cubic IrAgO3 (iridium silver oxide) (space group Fd-3m, cubic) / DFT-r2SCAN / N(E) within ~0.4 eV of EF 0.607 states/eV per atom
Zr3Ti3MoN7 (space group Cm) / DFT-r2SCAN / N(E) within ~0.4 eV of EF 0.438 states/eV per atom
orthorhombic ordered CsAg4Te1.5Se1.5 (space group Pmm2, orthorhombic) / DFT-r2SCAN / N(E) within ~0.4 eV of EF 0.371 states/eV per atom
W2GeSi3 (space group I41md), +2% uniaxial strain along [001], other dimensions held / r2SCAN+rVV10 / N(E) within ~0.4 eV of EF 0.142 states/eV per atom
tetragonal Mg-Pd-Au compound Mg3PdAu8 (space group P-4m2, tetragonal) / revPBE / N(E) within ~0.4 eV of EF 0.299 states/eV per atom
Li2FeTe2 (space group P-4m2), spins ferromagnetic / DFT-PBEsol / N(E) within ~0.4 eV of EF 0.710 states/eV per atom / degree of spin polarisation around EF -86.89 % / maximum spin magnetic moment on a single atom 3.312 μB
hexagonal AlTaSe4 (aluminum tantalum selenide) (space group P-6m2, hexagonal), at a pressure of 1.5 GPa / r2SCAN+rVV10 / N(E) within ~0.4 eV of EF 0.648 states/eV per atom
hexagonal W4Mo3N7 (tungsten molybdenum nitride) (space group P-6m2, hexagonal), +2.4% biaxial strain in (11-20), no Poisson relaxation / DFT-PBEsol / N(E) within ~0.4 eV of EF 0.577 states/eV per atom / total energy per atom referenced to zero strain 31.67 meV per atom / average in-plane stress (tensile positive) 19.97 GPa
trigonal ordered CuS0.5Se0.5 (space group P3m1, trigonal), at a pressure of 10 GPa / DFT-PBEsol / N(E) within ~0.4 eV of EF 0.303 states/eV per atom
CoAg3Cu2Sn6 (space group P-3m1), +3% uniaxial strain along [11-20] / DFT (LDA) / N(E) within ~0.4 eV of EF 0.471 states/eV per atom
Y5Bi3 (space group P63/mcm) / WC / N(E) within ~0.4 eV of EF 0.760 states/eV per atom
orthorhombic CoNi4Si10 (cobalt nickel silicide) (space group Immm, orthorhombic), +3% strain along [001], no Poisson relaxation / PW91 / N(E) within ~0.4 eV of EF 0.260 states/eV per atom / total energy per atom referenced to zero strain 8.596 meV per atom / stress along the uniaxial loading direction (positive for tension) 6.529 GPa
orthorhombic Ta7TiC8 (tantalum titanium carbide) (space group Pmmm, orthorhombic), (001)-plane biaxial strain: +0.8% / DFT-PBE / N(E) within ~0.4 eV of EF 0.316 states/eV per atom / total energy per atom referenced to zero strain 2.905 meV per atom / average in-plane stress (tensile positive) 5.287 GPa
TaFeAl10 (space group P312) / DFT-PBE / N(E) within ~0.4 eV of EF 0.294 states/eV per atom
trigonal VSeTe (space group P3m1, trigonal), fixed MoSeTe cell / PBE+D3(BJ) / N(E) within ~0.4 eV of EF 0.584 states/eV per atom / degree of spin polarisation around EF -23.35 % / maximum spin magnetic moment on a single atom 0.870 μB
Ti3C2Si MAX phase / LAK / N(E) within ~0.4 eV of EF 0.299 states/eV per atom